We ran r²SCAN+D3(BJ) on Ag<sub>2</sub>TeI<sub>6</sub> [R-3, No. 148] and found that its bulk modulus K is 17 GPa.
We ran r²SCAN on ordered MgSe<sub>0.25</sub>S<sub>0.25</sub>Te<sub>0.5</sub> [I-4, No. 82] and found that its direction-averaged hole mass m<sub>h</sub> (harmonic mean) is 0.769 m_e, its Hill-averaged shear modulus G<sub>H</sub> is 16.46 GPa, its Young's modulus (Voigt–Reuss–Hill average) is 44.09 GPa, its mixing energy relative to Mg<sub>2</sub>SeTe and Mg<sub>2</sub>STe in the I-42d structure is 1.050 meV per atom, its VRH Poisson's ratio is 0.340 and its longitudinal wave speed c<sub>L</sub> in a polycrystal is 4.490 km/s.
When the (100) surface plane of BaMgBiF [P4/nmm, No. 129] (film 9.3 angstroms in thickness) is calculated with PBEsol, the EA is 2.43 eV.
When Rh<sub>15</sub>Ir<sub>2</sub>Pt<sub>19</sub> [Cm, No. 8] (middle impurity pair) is calculated with HISS (remark: doubtful: it includes the strain energy of another functional's geometry), the energy of the pair relative to the two isolated defects is 0.050 eV.
We ran PBEsol on a (100) thin film of Fe<sub>5</sub>Pt<sub>5</sub>Pd<sub>2</sub> (≈12-Å-thick layer with the outermost Fe substituted by Mn, indices in the ordered crystal's lattice basis) and found that its near-Fermi-level density of states (DOS, window half-width ≈ 0.2 eV) is 0.874 states/eV per atom, its electron spin polarization in an energy window around E<sub>F</sub> is -35.39 % and its max. atomic spin moment m<sub>s</sub> is 3.883 μB.
When YScIn<sub>4</sub>N<sub>6</sub> [C2/m, No. 12] is calculated with r²SCAN, the direction-averaged hole mass m<sub>h</sub> (harmonic mean) is 0.476 m_e, the Hill-averaged shear modulus G<sub>H</sub> is 105.3 GPa, the Young's modulus (Voigt–Reuss–Hill average) is 265.2 GPa, the mixing energy relative to ScIn<sub>2</sub>N<sub>3</sub> and YIn<sub>2</sub>N<sub>3</sub> in the Immm structure is 3.076 meV per atom, the VRH Poisson's ratio is 0.260 and the longitudinal wave speed c<sub>L</sub> in a polycrystal is 6.660 km/s.
We ran PBEsol on the (11-20) surface plane of ScAuIn [P-6m2, No. 187] (film 9.3 angstroms in thickness) and found that its calculated E<sub>g</sub> is 0.00 eV.
We ran WC on a neutral niobium-on-chromium antisite (site 2 of 2) in NbMoCr<sub>2</sub>N<sub>2</sub> [P4mm, No. 99] (supercell size: 24 atoms) and found that its near-Fermi-level density of states (DOS, window half-width ≈ 0.4 eV) is 0.466 states/eV per atom.
When a (100) film of CaAl2Te4 (about 12 Å thick (on the ordered crystal's own axes)) is calculated with HSE06, the EA is 3.67 eV.
When the (100) surface plane of Sr<sub>4</sub>Au<sub>2</sub>N [I4/mmm, No. 139] (film 12.6 angstroms in thickness) is calculated with PBEsol, the vacuum work function is 2.56 eV.
We ran rVV10 on the (001) surface of ReTe2 [Pa-3] (13.1 Å film) and found that its vacuum work function is 4.72 eV.
We ran r²SCAN on a neutral missing cadmium atom in K<sub>4</sub>CdBr<sub>6</sub> [R-3c, No. 167] (supercell size: 44 atoms) and found that its calculated width of the largest electronic gap close to E<sub>F</sub> is 3.789 eV and its calculated HOMO-LUMO energy gap ΔE<sub>HL</sub> is 0.019 eV.
When calcium at the yttrium position in YAg<sub>2</sub>Si<sub>2</sub> [I4/mmm, No. 139] (1/5 substitution) is calculated with PBEsol, the near-Fermi-level density of states (DOS, window half-width ≈ 0.4 eV) is 0.239 states/eV per atom.
When V4Pd [Fmmm] is calculated with PBEsol, the near-Fermi-level density of states (DOS, window half-width ≈ 0.2 eV) is 1.208 states/eV per atom.
When the (110) surface plane of RbAgC<sub>2</sub> [P4/mmm, No. 123] (film 15.8 angstroms in thickness) is calculated with HSE06, the calculated lowest direct bandgap is 3.591 eV.
We ran r²SCAN on antimony at the selenium position (site 1 of 6) in TaWSSe<sub>3</sub> [Cm, No. 8] (1/12 substitution) (remark: doubtful: it includes the strain energy of another functional's geometry) and found that its substitution energy is 2.12 eV.
We ran HSE06 on a neutral missing nitrogen atom (next to 2 Co) in Ca<sub>2</sub>CoCuN<sub>2</sub> [Pmmm, No. 47] (supercell size: 24 atoms) (remark: doubtful) and found that its total spin moment per cell is 0.250 μB and its max. atomic spin moment m<sub>s</sub> is 2.017 μB.
We ran MACE-MPA-0 (machine-learned potential) on the (001) surface plane of CuBiO<sub>3</sub> [P2<sub>1</sub>/c, No. 14] (film 4.2 angstroms in thickness) and found that its surface energy per unit area is 0.29 J/m2.
We ran PBEsol on ordered PbSi<sub>2.5</sub>Ge<sub>1.5</sub>O<sub>9</sub> [Pm, No. 6] and found that its effective mass of electrons is 0.85 m_e.
When silver at the palladium position in Pt<sub>5</sub>Pd<sub>2</sub>Zn [Pbam, No. 55] (1/8 substitution) is calculated with PBEsol, the substitution energy is 0.38 eV.
When Co<sub>2</sub>PrB<sub>2</sub> [I4/mmm, no. 139] is calculated with PET-OMat-S (machine-learned potential), the cell volume per atom is 13.0 Å³ per atom.
When a neutral missing phosphorus atom in SrAuP [Pmmm, No. 47] (24 atoms per supercell, pure elements as reference) is calculated with PBEsol, the defect formation energy is 1.68 eV.
We ran MACE-MPA-0 (machine-learned potential) on lutetium at the uranium position in USi<sub>3</sub> [Pm-3m, No. 221] (1/8 substitution) and found that its substitution energy is 0.89 eV.
We ran r²SCAN on the (11-20) surface of Zr2W2C3 [R-3m] (4.7 Å film) and found that its average nearest-neighbor distance is 2.080 Å, its distance between the top and bottom atomic planes of the slab is 3.201 Å and its shortest interatomic distance is 1.932 Å.